Computed values

With r2SCAN, we obtain for Ba3Sn2Te7 (I4/mmm) (at 1 GPa) a V/N of 37.1 Å³/atom.